First-principles data

compound & system & functional & result \\
\hline
pair of neutral Ni and Rh atoms in vacuum & lowest electronic state found & scalar-relativistic r2SCAN & energy of the second-lowest electron configuration found relative to the lowest at r = 1 Å 0.20 eV; energy of the second-lowest electron configuration found relative to the lowest at r = 1.1 Å 0.08 eV; energy of the second-lowest electron configuration found relative to the lowest at r = 1.2 Å 0.01 eV; energy of the second-lowest electron configuration found relative to the lowest at r = 1.3 Å 0.10 eV; energy of the second-lowest electron configuration found relative to the lowest at r = 1.4 Å 0.06 eV; energy of the second-lowest electron configuration found relative to the lowest at r = 1.5 Å 0.15 eV \\
pair of neutral He and Ti atoms in vacuum & lowest electronic state found & scalar-relativistic r2SCAN & energy of the second-lowest electron configuration found relative to the lowest at r = 0.9 Å 0.31 eV; energy of the second-lowest electron configuration found relative to the lowest at r = 1 Å 0.04 eV; energy of the second-lowest electron configuration found relative to the lowest at r = 1.1 Å 0.19 eV; energy of the second-lowest electron configuration found relative to the lowest at r = 1.2 Å 0.37 eV; energy of the second-lowest electron configuration found relative to the lowest at r = 1.3 Å 0.51 eV; energy of the second-lowest electron configuration found relative to the lowest at r = 1.4 Å 0.61 eV \\
pair of neutral Li and Ba atoms in vacuum & lowest electronic state found & scalar-relativistic r2SCAN & energy of the second-lowest electron configuration found relative to the lowest at r = 0.1 Å 0.01 eV; energy of the second-lowest electron configuration found relative to the lowest at r = 0.4 Å 0.51 eV; energy of the second-lowest electron configuration found relative to the lowest at r = 0.45 Å 0.27 eV; energy of the second-lowest electron configuration found relative to the lowest at r = 0.5 Å 0.07 eV; energy of the second-lowest electron configuration found relative to the lowest at r = 0.6 Å 0.49 eV; energy of the second-lowest electron configuration found relative to the lowest at r = 1.2 Å 0.98 eV \\
pair of neutral Sc and Y atoms in vacuum & lowest electronic state found & scalar-relativistic r2SCAN & energy of the second-lowest electron configuration found relative to the lowest at r = 1.2 Å 0.87 eV; energy of the second-lowest electron configuration found relative to the lowest at r = 1.3 Å 0.78 eV; energy of the second-lowest electron configuration found relative to the lowest at r = 1.4 Å 0.54 eV; energy of the second-lowest electron configuration found relative to the lowest at r = 1.5 Å 0.36 eV; energy of the second-lowest electron configuration found relative to the lowest at r = 1.6 Å 0.20 eV; energy of the second-lowest electron configuration found relative to the lowest at r = 1.8 Å 0.06 eV \\
pair of neutral Sc and Xe atoms in vacuum & lowest electronic state found & scalar-relativistic r2SCAN & energy of the second-lowest electron configuration found relative to the lowest at r = 3.5 Å 0.08 eV; energy of the second-lowest electron configuration found relative to the lowest at r = 3.75 Å 0.05 eV \\
pair of neutral N and Sc atoms in vacuum & lowest electronic state found & scalar-relativistic r2SCAN & energy of the second-lowest electron configuration found relative to the lowest at r = 0.1 Å 0.16 eV; energy of the second-lowest electron configuration found relative to the lowest at r = 0.125 Å 0.33 eV; energy of the second-lowest electron configuration found relative to the lowest at r = 0.15 Å 0.81 eV; energy of the second-lowest electron configuration found relative to the lowest at r = 0.2 Å 1 eV; energy of the second-lowest electron configuration found relative to the lowest at r = 0.4 Å 0.95 eV; energy of the second-lowest electron configuration found relative to the lowest at r = 0.45 Å 0.83 eV \\
pair of neutral Tc and Au atoms in vacuum & lowest electronic state found & scalar-relativistic r2SCAN & energy of the second-lowest electron configuration found relative to the lowest at r = 0.9 Å 0.20 eV; energy of the second-lowest electron configuration found relative to the lowest at r = 1 Å 0.56 eV; energy of the second-lowest electron configuration found relative to the lowest at r = 1.1 Å 0.33 eV; energy of the second-lowest electron configuration found relative to the lowest at r = 1.2 Å 0.03 eV; energy of the second-lowest electron configuration found relative to the lowest at r = 1.3 Å 0.21 eV; energy of the second-lowest electron configuration found relative to the lowest at r = 1.4 Å 0.28 eV \\
pair of neutral V and Se atoms in vacuum & lowest electronic state found & scalar-relativistic r2SCAN & energy of the second-lowest electron configuration found relative to the lowest at r = 0.3 Å 0.73 eV; energy of the second-lowest electron configuration found relative to the lowest at r = 0.35 Å 0.95 eV; energy of the second-lowest electron configuration found relative to the lowest at r = 0.8 Å 0.53 eV; energy of the second-lowest electron configuration found relative to the lowest at r = 0.9 Å 0.33 eV; energy of the second-lowest electron configuration found relative to the lowest at r = 1 Å 0.02 eV; energy of the second-lowest electron configuration found relative to the lowest at r = 1.1 Å 0.15 eV \\